Calculated properties

| compound | symmetry | case | experiment | theory | remark | result |
|---|---|---|---|---|---|---|
| F6InScZn | P312 | - | - | DFT (r2SCAN) | - | rms vibrational amplitude of zinc along a single axis at T = 0 K 0.050 Å; rms vibrational amplitude of scandium along a single axis at T = 0 K 0.050 Å; rms vibrational amplitude of indium along a single axis at T = 0 K 0.059 Å; rms vibrational amplitude of fluorine along a single axis at T = 0 K 0.074 Å |
| BiCaLaO6Sr | Pc | free holes | - | r2SCAN + spin-orbit coupling | The holes are so heavy that they may hop rather than move in bands, which the calculation assumes | highest power factor normalised by the relaxation time at 900 K 15 ×10¹⁰ W/(m K² s) |
| indium gallium zinc oxide | R3m | substitutional B on the In site, under the most favorable growth conditions for the defect | - | r2SCAN with HSE06 band edges | - | E_f(q = 0, E_F = E_VBM) 2.96 eV |
| wurtzite-stannite copper zinc silicon sulfide | - | structure from r2SCAN relaxation | smallest direct gap = 3.32 eV (wurtz-stannite, 300 K) | G₀W₀@r2SCAN | - | theoretical lowest direct bandgap 2.76 eV |
| CuNi5Zn2 | Pbam | - | - | r2SCAN + spin-orbit coupling | - | magneto-crystalline anisotropy energy density K_MCA 0.089 MJ/m³; anisotropy energy E_ani 0.0099 meV per magnetic atom |
| Ir4Mn | I4/m | - | - | r2SCAN + spin-orbit coupling | - | m_orb(Mn) for M ∥ a 0.084 μB |
| AuPd6Ti2 | C2/m | - | - | DFT (r2SCAN) | - | V_zz(Au) -22.2 ×10²¹ V/m²; quadrupole asymmetry parameter for gold 0.32 |
| rhodium trifluoride | R-3c | - | - | DFT (r2SCAN) | - | hole effective mass including the polaron correction 4.2 mₑ |
| BiO7Y3 | P-1 | substitutional W on the Bi site, 1a site at x = 0, y = 0, z = 0, in equilibrium with the competing phases the host would decompose into | - | r2SCAN with HSE06 band edges | - | formation energy for E_F in the middle of the band gap 0.11 eV |
| B21Fe62Mo7Si10 glass | - | - | - | DFT (r2SCAN) | a learned potential made the glass; the density missed its lab check | mean coordination by solid-angle shells 11.965; mean bond length by solid-angle shells 2.481 Å |
| CrSeTe | P21/m | - | - | r2SCAN + spin-orbit coupling | - | chromium orbital moment m_orb for the [1 0 −0.07] spin direction 0.001 μB; tellurium orbital moment m_orb for the [1 0 −0.07] spin direction 0.004 μB; selenium orbital moment m_orb for the [1 0 −0.07] spin direction 0.007 μB; orbital magnetic moment of chromium with spins along the b axis 0.007 μB; orbital magnetic moment of tellurium with spins along the b axis 0.008 μB; orbital magnetic moment of selenium with spins along the b axis 0.007 μB |
| Ca4RhSn | C2/c | - | - | DFT (r2SCAN) | - | net magnetic moment μ 0.00 μB/atom |